Simulation summary

Calculations on the (100) surface of Hf₅N₄ in I4/m, No. 87 (film thickness 14.2 Å) with HSE12 (remark: doubtful: it includes the strain energy of another functional's geometry) yield a surface energy of 2.25 J/m².

Calculations on the Bi_Ta defect in cubic double perovskite AlO₆Sr₂Ta (1 of 4 replaced) with HSE06 (remark: doubtful: it includes the strain energy of another functional's geometry) yield a substitution energy of 9.19 eV.

With SG4, we obtain for Nb12TaMo3 in Amm2 a calculated band gap of 0.00 eV.

Calculations on Hf₃Ni₂Ta in Fmm2, No. 42 with HSE06 (remark: doubtful: it includes the strain energy of another functional's geometry) yield an energy of formation of -0.24 eV per atom.

With PBEsol, we obtain for a neutral S interstitial in Cd5S3Se2 in C2 (30-atom cell, from the pure elements) a defect formation energy of 1.43 eV.

Calculations on Li₅Lu in C2/m, No. 12 with r2SCAN+D3(BJ)+SOC yield a density of states within about 0.4 eV of the Fermi level of 0.608 states/eV per atom.

Calculations on InNiRuZr in F4̄3m, No. 216 with TM yield a density of states within about 0.4 eV of the Fermi level of 0.676 states/eV per atom.

With SOGGA11, we obtain for the neutral v_Mo defect (14-fold site) in FeMo₄Ta₅ in P4/mmm, No. 123 (relative to the pure elements, supercell of 40 atoms) (remark: doubtful: it includes the strain energy of another functional's geometry) a defect formation energy of 2.38 eV.

Calculations on the neutral v_Ta defect in S₂Se₄Sn₂Ta in P3m1, No. 156 (36-atom simulation cell) with SCAN+rVV10 yield a density of states within about 0.4 eV of the Fermi level of 0.218 states/eV per atom.

With r2SCAN, we obtain for the neutral Ga_Ir defect in Al₂CuGaIr₂Ti₃ in Amm2, No. 38 (relative to the pure elements, supercell of 27 atoms) a defect formation energy of 1.64 eV.

With rVV10, we obtain for the P_Te defect (site 1 of 2) in PtS₃SnTe in Cm, No. 8 (1 of 4 replaced) a substitution energy of 0.66 eV.

With r2SCAN, we obtain for the neutral Arᵢ defect in AgRh₄Sn₃Sr₂ in P4̄m2, No. 115 (relative to the pure elements, supercell of 30 atoms) a defect formation energy of 4.75 eV.